With HSEsol, we obtain for a (11-20) film of NaYF4 (about 8 Å thick ({110} on the underlying cubic axes), with Tl for the outermost Y) a theoretical lowest direct bandgap of 5.671 eV.
With RPBE+D3, we obtain for the (110) surface of zinc-blende AlP (space group F-43m) (5.8 Å film) a specific surface energy of 1.12 J/m2.
With PBE+D3(BJ), we obtain for a sheet of Bi2Sb4Se3Te6 an ionization energy of 5.13 eV.
Calculations on Sb substituting for V in HfVO4 (space group Pmn21) (1 in 4) with r2SCAN meta-GGA yield a lattice constant a of 3.140 Å, a b of 9.349 Å, a lattice parameter c of 4.668 Å, an average of the 6 shortest interatomic distances from the doping site of 1.996 Å and a relative change in volume per atom of 2.415 %.
With r2SCAN meta-GGA, we obtain for the (0001) surface of TaSi (space group P63/mmc) (9.8 Å film) a WF of 4.56 eV.
Calculations on a (11-20)-oriented surface of rhombohedral Al2PAs (space group R3m, No. 160) (5.9 Å film) with HSE06@PBE yield a theoretical lowest direct bandgap of 1.054 eV.
Calculations on a (100)-oriented surface of tetragonal BaTeS2 (space group P-421m, No. 113) (7.2 Å film) with DFT (PBE) yield an ionization energy of 5.44 eV.
With DFT (PBEsol), we obtain for trigonal Al3P2As (space group P3m1, No. 156) (remark: without LO-TO splitting) a highest-frequency Γ mode without LO–TO splitting of 434 cm^-1.
Calculations on the neutral antimony vacancy in B1 LaSb (32-atom cell) with r²SCAN+rVV10 yield a density of states N(E) averaged over approximately E_F ± 0.4 eV of 0.293 states/eV per atom.
With rev-vdW-DF2, we obtain for an isolated sheet of r-BN (4 layers) an avg. NN distance r_NN of 1.451 Å, a vertical height h between the lowest and highest atoms of 9.806 Å and a mean interlayer spacing ⟨d⟩ of 3.268 Å.
Calculations on a (11-20)-oriented surface of rhombohedral GaScMgO4 (space group R3m, No. 160) (4.9 Å film) with DFT (PBEsol) yield an avg. NN distance r_NN of 1.930 Å, a distance between the top and bottom atomic planes of the slab of 3.520 Å and a shortest interatomic distance of 1.856 Å.
Calculations on orthorhombic Ti3ScN4 (space group Cmmm, No. 65) with RPBE yield a density of states N(E) averaged over approximately E_F ± 0.4 eV of 0.371 states/eV per atom.
Calculations on a (11-20)-oriented surface of hexagonal W2CSi (space group P-6m2, No. 187) (7.4 Å film) with r2SCAN meta-GGA yield a density of states N(E) averaged over approximately E_F ± 0.2 eV of 0.440 states/eV per atom.
Calculations on a neutral Y-on-Ta antisite (site 1 of 2) in LaYTa2O8 (space group C2) (24-atom cell) with r2SCAN meta-GGA yield a M_tot per cell of 2 μB and a largest on-site spin moment of 0.641 μB.
With HSE06@PBE, we obtain for an isolated sheet of rhombohedral InSbSTe2 (space group R3m, No. 160) (1 layer) a theoretical lowest direct bandgap of 1.400 eV.
Calculations on the (001) surface of karrooite (MgTi2O5) (space group Cmcm) (15.0 Å film) with PW91 yield an electron affinity (EA) of 3.88 eV.
With DFT (PBEsol), we obtain for monoclinic SnGe3O8 (space group P2, No. 3) a mean bond length at the Ge site for 6-fold coordination of 1.915 Å.
Calculations on a (100)-oriented surface of orthorhombic Mo2W (space group Fmmm, No. 69) (6.3 Å film) with DFT (PBEsol) yield a specific surface energy of 3.81 J/m2.
With RPBE, we obtain for monoclinic In4SbPAs2 (space group Pm, No. 6) (remark: doubtful: it includes the strain energy of another functional's geometry) a mixing energy relative to In2PAs and In2SbAs in the R3m structure of 14.11 meV atom⁻¹.
Calculations on a neutral Cl-on-Br antisite in Cs2ClBr (space group P4/mmm) (32-atom cell, from the pure elements) with PET-OMat-S (machine-learned potential) yield a formation enthalpy of -0.41 eV.
With LAK, we obtain for a (110)-oriented surface of 3C-SiC (20.1 Å film, hydrogen-capped) an electron affinity (EA) of 2.96 eV.
With r2SCAN meta-GGA, we obtain for a (010)-oriented surface of orthorhombic NbTiSi4 (space group Amm2, No. 38) (5.3 Å film) a WF of 4.58 eV.
With DFT (PBEsol), we obtain for orthorhombic AlGaIn2SbAs3 (space group Pmm2, No. 25) a V/N of 26.8 A^3/atom.
Calculations on lead substituting for gallium (site 2 of 2) in trigonal GaInSe2 (space group P3m1, No. 156) (1 in 8) with PBEsol+D3 (remark: doubtful: the moment doesn't fit the electron count, so bands are partly filled on this k-mesh) yield a M_tot per cell of 0.555 μB and a largest on-site spin moment of 0.055 μB.